DFT results

## Fe2CoGe (P4/mmm), +0.5% biaxial strain in the (100) plane
r2SCAN results
remark: without LO-TO splitting
highest-frequency Γ mode without LO–TO splitting: 278 cm-1

## Pb<sub>5</sub>ZnS<sub>3</sub>Se<sub>3</sub> (R3)
MACE-MPA-0 (machine-learned potential) results
remark: without LO-TO splitting
highest-frequency Γ mode without LO–TO splitting: 202 cm-1

## NaAuTe (F-43m)
PET-MAD-S 1.6 (machine-learned potential) results
remark: without LO-TO splitting
highest-frequency Γ mode without LO–TO splitting: 179 cm-1

## ordered Ge<sub>0.75</sub>Si<sub>0.25</sub> (Pmma), (010) plane strained biaxially by +3%
LDA results
remark: without LO-TO splitting
highest-frequency Γ mode without LO–TO splitting: 387 cm-1